First-principles data

r2SCAN run on MnFeIr2 (#123) finished: interband ε_2 at 3 eV = 24, interband ε_2 at 5 eV = 8.5
r2SCAN run on Ca2Ni3RuSi4 (P-4m2) finished: interband ε_2 at 3 eV = 9.3, interband ε_2 at 5 eV = 7.4
r2SCAN run on face-centered cubic Tm finished: interband ε_2 at 0.5 eV = 32, interband ε_2 at 0.75 eV = 29, interband ε_2 at 1 eV = 24, interband ε_2 at 1.25 eV = 24, interband ε_2 at 1.5 eV = 21, interband ε_2 at 2 eV = 15
r2SCAN run on Mg7Ga2Al2 (#12) finished: interband ε_2 at 0.5 eV = 141, interband ε_2 at 0.75 eV = 101, interband ε_2 at 1 eV = 79, interband ε_2 at 1.25 eV = 61, interband ε_2 at 1.5 eV = 45, interband ε_2 at 2 eV = 21
r2SCAN run on NiCu2Zn2 (#65) finished: interband ε_2 at 0.5 eV = 40, interband ε_2 at 0.75 eV = 34, interband ε_2 at 1 eV = 25, interband ε_2 at 1.25 eV = 22, interband ε_2 at 1.5 eV = 19, interband ε_2 at 2 eV = 12
r2SCAN run on Sc2PtGa8 (P4/mmm) finished: interband ε_2 at 3 eV = 16, interband ε_2 at 5 eV = 8.0
r2SCAN run on MgMo2Si2 (#127) finished: interband ε_2 at 0.5 eV = 5.5, interband ε_2 at 0.75 eV = 5.2, interband ε_2 at 1 eV = 11, interband ε_2 at 1.25 eV = 8.6, interband ε_2 at 1.5 eV = 8.9, interband ε_2 at 2 eV = 28
r2SCAN run on Y3RuAl3Si2 (#189) finished: interband ε_2 at 3 eV = 19, interband ε_2 at 5 eV = 9.4